First-principles data

Task: estimate the MACE-MPA-0 (machine-learned potential) result for a lead atom occupying a tin lattice site (PbSn) in TiPt6Sn (P4/mmm) (1 in 4).
Answer: substitution energy 1.12 eV

Task: estimate the PET-OMat-S (machine-learned potential) result for a lead atom occupying a sodium lattice site (PbNa) in Rb2Na2ThO4 (C2/m) (1 in 6).
Answer: substitution energy 1.17 eV

Q: What does r2SCAN meta-GGA give for Ta substituting for Te in TeO3 (P6322) (1 in 12) (remark: doubtful)?
A: The substitution energy is -6.05 eV.

Q: What does r2SCAN+rVV10 give for a calcium atom occupying a magnesium lattice site (CaMg) (site 2 of 2) in Mg2ZrFeRh4 (P4/mmm) (1 in 8) (remark: doubtful: it includes the strain energy of another functional's geometry)?
A: The substitution energy is 1.39 eV.

Q: What does HSE06 hybrid DFT give for a fluorine atom occupying a carbon lattice site (FC) in Ti2GaC MAX phase (P63/mmc) (1 in 8) (remark: doubtful)?
A: The substitution energy is -0.53 eV.

Q: What does GGA-PBEsol give for a fluorine atom occupying a nitrogen lattice site (FN) in ZrWN (P4/nmm) (1 in 8)?
A: The substitution energy is 1.08 eV.

Task: estimate the r2SCAN meta-GGA result for a titanium atom occupying a hafnium lattice site (TiHf) (4-fold site) in Hf3NbCN2 (I4mm) (1 in 15).
Answer: substitution energy -0.06 eV

Q: What does DFT-LDA give for a tin atom occupying a gallium lattice site (SnGa) (site 1 of 3) in InGa5P4As2 (C222) (1 in 10) (remark: doubtful: it includes the strain energy of another functional's geometry)?
A: The substitution energy is 1.39 eV.

Q: What does DFT-LDA give for a tellurium atom occupying a bromine lattice site (TeBr) in PtBr2I2 (C2/m) (1 in 10) (remark: doubtful: it includes the strain energy of another functional's geometry)?
A: The substitution energy is 1.50 eV.

Task: estimate the MACE-MPA-0 (machine-learned potential) result for a sodium atom occupying a calcium lattice site (NaCa) in ordered Ba0.5Ca0.5S (P63/mmc) (1 in 8).
Answer: substitution energy 2.38 eV

Task: estimate the mBEEF result for Hf substituting for Ca in CaAg2 (Imma) (1 in 8) (remark: doubtful: it includes the strain energy of another functional's geometry).
Answer: substitution energy 2.27 eV

Q: What does optB88-vdW give for a titanium atom occupying a tin lattice site (TiSn) in RuSn2 (I4/mcm) (1 in 16) (remark: doubtful: it includes the strain energy of another functional's geometry)?
A: The substitution energy is -0.75 eV.

Task: estimate the r2SCAN meta-GGA result for a selenium atom occupying a phosphorus lattice site (SeP) (5-fold site) in La2Ir2Pt2P3 (I-4m2) (1 in 12).
Answer: substitution energy 1.34 eV

Q: What does BLYP give for a vanadium atom occupying a zirconium lattice site in WC-type zirconium monotelluride (1 in 18) (remark: doubtful: it includes the strain energy of another functional's geometry)?
A: The substitution energy is 1.95 eV.

Q: What does r2SCAN meta-GGA give for an aluminum atom occupying a zinc lattice site (AlZn) (site 4 of 4) in HgZn2Te3 (Pm) (1 in 8) (remark: doubtful)?
A: The substitution energy is 0.97 eV.

Task: estimate the GGA-PBEsol result for an antimony atom occupying a phosphorus lattice site (SbP) (site 1 of 2) in sodium yttrium pyrophosphate (NaYP2O7) (P21) (1 in 8).
Answer: substitution energy 5.14 eV

Q: What does HSE06 hybrid DFT give for a bismuth atom occupying a niobium lattice site (BiNb) in Nb3Te4 (P63/m) (1 in 12)?
A: The substitution energy is 2.81 eV.

Q: What does MACE-MPA-0 (machine-learned potential) give for a rhodium atom occupying a germanium lattice site (RhGe) in chalcopyrite-type zinc germanium phosphide (1 in 10)?
A: The substitution energy is 0.03 eV.

Q: What does r2SCAN meta-GGA give for an arsenic atom occupying a silicon lattice site (AsSi) in CrB-type yttrium monosilicide (1 in 16)?
A: The substitution energy is -0.60 eV.

Q: What does MS0 give for a hafnium atom occupying a molybdenum lattice site (HfMo) in wolframite-type magnesium molybdate (1 in 4) (remark: doubtful: it includes the strain energy of another functional's geometry)?
A: The substitution energy is -0.40 eV.

Task: estimate the SevenNet-l3i5 (machine-learned potential) result for a magnesium atom occupying an indium lattice site (MgIn) in PdNiIn4 (Fmmm) (1 in 16).
Answer: substitution energy -0.39 eV

Task: estimate the DFT-LDA result for an antimony atom occupying a nitrogen lattice site (SbN) (site 3 of 3) in ordered In0.6Ga0.4N (Imm2) (1 in 15) (remark: doubtful: it includes the strain energy of another functional's geometry).
Answer: substitution energy 3.84 eV

Q: What does GGA-PBEsol give for an iridium atom occupying a platinum lattice site (IrPt) in niggliite (PtSn) (1 in 16)?
A: The substitution energy is 0.65 eV.

Task: estimate the DFT-LDA result for Hf substituting for Sc in ScGaAl (P-6m2) (1 in 12) (remark: doubtful: it includes the strain energy of another functional's geometry).
Answer: substitution energy 0.57 eV

Task: estimate the r2SCAN meta-GGA result for Ru substituting for In (site 5 of 6) in In6Al2P5Sb3 (Pm) (1 in 12).
Answer: substitution energy 1.72 eV

Task: estimate the PET-OMat-S (machine-learned potential) result for As substituting for Sn in a sheet of TiNiSnS3 (1 in 6).
Answer: substitution energy 0.05 eV

Q: What does r2SCAN meta-GGA give for a zinc atom occupying a cadmium lattice site (ZnCd) in BeCd2O3 (Cmc21) (1 in 16)?
A: The substitution energy is -0.69 eV.

Q: What does HSE06 hybrid DFT give for Pd substituting for Ta in D022 TaAl3 (I4/mmm) (1 in 9)?
A: The substitution energy is 0.24 eV.

Task: estimate the SevenNet-0+D3(BJ) (machine-learned potential) result for a hydrogen atom occupying an oxygen lattice site (HO) (2-fold site) in In2Ti2O7 (C2/m) (1 in 21).
Answer: substitution energy 3.96 eV

Q: What does r2SCAN+rVV10+SOC give for a silicon atom occupying a gallium lattice site (Si_Ga) in V3Ga2C (P4132) (1 in 8)?
A: The substitution energy is 0.02 eV.

Task: estimate the r2SCAN meta-GGA result for Se substituting for S (site 4 of 6) in a sheet of Sb3AsS6 (1 in 18) (remark: doubtful: it relaxed to a cell whose proportions differ from the given one's by over 8%).
Answer: substitution energy 0.11 eV

Q: What does rev-vdW-DF2 give for As substituting for C (site 2 of 7) in Sn2Si6C7Ge (Cm) (1 in 14) (remark: doubtful: it includes the strain energy of another functional's geometry)?
A: The substitution energy is 3.00 eV.